Computed values

hybrid DFT (HSE06) gives the neutral Pb vacancy (site 3 of 4) in Pb7S5Se2 (R-3m) (42-site supercell) a calculated widest gap near the Fermi level of 0.967 eV and a calculated gap between filled and empty levels of 0.000 eV.